| formula | symmetry | case | theory | result |
|---|---|---|---|---|
| Hf₂TaNbMn₄ | P4/mmm, #123 | 1 + 1 superlattice | r²SCAN | N(E) within ~0.4 eV of EF 0.720 states/eV per atom; spin polarisation of the electronic states near the Fermi level -50.26 %; largest atomic spin magnetic moment 0.632 μB |
| Ta₃W₃Au₂ | R32, #155 | 1 + 1 superlattice | GGA-PBEsol | N(E) within ~0.4 eV of EF 1.031 states/eV per atom; Voigt–Reuss–Hill shear modulus 83.78 GPa; VRH Young's modulus 226.0 GPa; maximum phonon frequency at Γ (simulation cell) 242.6 1/cm; polycrystalline Poisson's ratio ν (Hill average) 0.349; longitudinal wave speed cL in a polycrystal 4.402 km s⁻¹ |
| Cd3MgSe4 | R3m | - | r2SCAN+D4 | calculated VBM–CBM gap 1.36 eV |
| Li₂Cd₂Ag | P4/m, #83 | 1 + 1 superlattice | r²SCAN | enthalpy of formation -0.21 eV atom⁻¹ |
| LiCaCl3 | R3c | - | r²SCAN | V/N 23.2 A^3/atom |
| zircon-type LuCrO₄ | - | - | mTASK | N(E) within ~0.4 eV of EF 0.305 states/eV per atom; spin polarisation of the electronic states near the Fermi level 100 %; largest atomic spin magnetic moment 1.193 μB |
| MnFeCo₂Si₂ | P2₁/c, #14 | 2 + 2 superlattice | GGA-PBEsol | enthalpy of formation -0.47 eV atom⁻¹ |
| V₄InGaC₂ | P6̄m2, #187 | 3 + 3 superlattice | GGA-PBEsol | enthalpy of formation -0.51 eV atom⁻¹ |